First-principles data

r²SCAN gives the (010) face of ordered Ga0.5Al0.5As [Cm, no. 8] (8.0 Å thick) an electron affinity χ of 3.71 eV.